First-principles data

Formula; Space group; Case; Method; Result
Ba₂MgS₃; P3̄m1; -; hybrid DFT (HSE06); electron effective mass 0.44 m_e
Mn₃TeO₈; P2; -; r²SCAN-L; "density of states within about 0.4 eV of the Fermi level 0.247 states/eV per atom; spin polarisation near the Fermi level 77.00 %; largest spin moment on one atom 3.546 μB"
CdCoO₂; P4/mmm; -; DFT (PBEsol); bulk modulus 167 GPa
SnGe2Pb2; Imm2; -; DFT (r2SCAN); density of states within about 0.2 eV of the Fermi level 0.168 states/eV per atom
MoAu₅; P6̄2m; +2% (0001) biaxial strain; DFT-LDA; theoretical band gap 0.00 eV
ordered Mg₂Sn₀.₅Si₀.₅O₄; P3m1; uniaxial [11̄00] strain of +1%; TASK; theoretical band gap 4.68 eV
BaFeS2O8; P-3m1; -1.5% uniaxial strain along [0001]; hybrid DFT (HSE06); magnetic moment 0.33 μB/atom
TaWC₂; Imm2; at the lattice parameters of TaWN₂; AM05; density of states within about 0.2 eV of the Fermi level 0.590 states/eV per atom